Calculated properties

Task: estimate the transition-state theory on r²SCAN+rVV10 result for the reaction Si-CH3 + H2O → Si-OH + CH4 of one molecule with one Si-CH3 bond in methylated silica glass (SiCOH) with three Si atoms for every two methyl groups (simulation cell Si₂₇C₁₈O₄₅H₅₄) (at one 1.84 Å bond picked as typical, with the attacked Si bonded to 3 O and 1 C, and the leaving C to 3 H and 1 Si at angles of 110°, 111° and 111° to the bond) (remark: not checked against measurements; the glass is a bond-switching model; no tunnelling or back reaction).
Answer: log10(A/s⁻¹) at 25 °C (ZPE term included in A) 12.6, log10 of the reaction rate constant k in s⁻¹ at 400 °C, starting from the molecular precursor state beside the bond -4.2, common logarithm of the rate per bond in s⁻¹ at sorption equilibrium with 1 bar of gas at 400 °C -7.9, log10(A/s⁻¹) at 400 °C (ZPE term included in A) 11.4, log10 of the reaction rate constant k in s⁻¹ at 900 °C, starting from the molecular precursor state beside the bond 2.0 and common logarithm of the rate per bond in s⁻¹ at sorption equilibrium with 1 bar of gas at 900 °C -2.5